{"formula": "MgSiS3", "sg": "No. 11", "xc": "r²SCAN", "r2SCAN band gap without spin-orbit coupling [eV]": 2.42}
{"formula": "NaAgP2O6", "sg": "No. 15", "xc": "r²SCAN", "r2SCAN band gap without spin-orbit coupling [eV]": 3.24}
{"formula": "K2SrPa2O7", "sg": "No. 139", "xc": "r²SCAN", "r2SCAN band gap without spin-orbit coupling [eV]": 3.56}
{"formula": "LaCuTeSe", "sg": "No. 14", "xc": "r²SCAN", "r2SCAN band gap without spin-orbit coupling [eV]": 0.69}